Simulation summary

Q: What does MACE-MPA-0 (machine-learned potential) give for tetragonal titanium tantalum niobium carbide (TiTaNbC3) (I4mm)?
A: The stiffness matrix element C44 is 179.0 GPa.

Q: What does GFN1-xTB (tight binding) give for rhombohedral ordered In0.2Ga0.8P0.4As0.6 (R3m)?
A: The stiffness matrix element C44 is 23.32 GPa, the Poisson's ratio (Hill) is 0.300 and the empirically predicted hardness HV is 4.361 GPa.

Task: estimate the DFT-LDA result for trigonal ordered Cd0.5Hg0.5Se0.5Te0.5 (P3m1).
Answer: stiffness matrix element C44 11.79 GPa, Poisson's ratio (Hill) 0.372, longitudinal wave speed cL in a polycrystal 3.138 km s⁻¹, transverse wave speed cT in a polycrystalline solid 1.414 km s⁻¹ and θD from elastic constants 151.9 K

Task: estimate the DFT (PBE) result for trigonal Ga3PAsSb (P3m1) (remark: doubtful).
Answer: stiffness matrix element C44 32.75 GPa, Poisson's ratio (Hill) 0.242, empirically predicted hardness HV 5.372 GPa, longitudinal wave speed cL in a polycrystal 4.629 km s⁻¹, transverse wave speed cT in a polycrystalline solid 2.700 km s⁻¹ and θD from elastic constants 305.9 K